DFT results

Q: What does r2SCAN+rVV10 give for potassium sodium arsenide (K<sub>2</sub>NaAs) in P6<sub>3</sub>/mmc, No. 194?
A: The ΔH<sub>f</sub> is -0.52 eV per atom.

Task: estimate the PBEsol result for U3NbSb5 in P63/mcm.
Answer: ΔH<sub>f</sub> -0.26 eV per atom

Task: estimate the r²SCAN result for Cs2AgScF6 in P4/mmm.
Answer: ΔH<sub>f</sub> -3.19 eV per atom

Task: estimate the vdW-DF3-opt2 result for Bi<sub>2</sub>AuS<sub>3</sub>Cl in Cm, No. 8.
Answer: ΔH<sub>f</sub> -0.39 eV per atom